Task: estimate the HISS result for N on C's site next to interstitial H in C (space group Fd-3m) (net spin 1 μB at charge +1 and 0 μB at charge 0) (remark: such values missed their lab check).
Answer: Franck–Condon shift dFC in charge state +1, from the geometry of charge state 0 0.58 eV, Huang–Rhys factor in charge state +1, starting from the geometry of charge state 0 4.1, accepting-mode phonon energy ħΩ for charge state +1, along the +1/0 configuration coordinate 141 meV, Franck–Condon shift dFC in charge state 0, from the geometry of charge state +1 0.85 eV, Huang–Rhys factor in charge state 0, starting from the geometry of charge state +1 5.7 and accepting-mode phonon energy ħΩ for charge state 0, along the +1/0 configuration coordinate 151 meV

Task: estimate the RPBE//rev-vdW-DF2 result for the step Ru(acac)3* → Ru(CH₃C(O)CHC(CH₂)O)(acac)2* + H* on the (0001) face of ruthenium precovered by 5.7 NH adsorbates per nm² (1.59 nm² cell, acac: acetylacetonate) (remark: any barrier to entering the layer is left out).
Answer: TS energy vs. gas-phase reactant 2.72 eV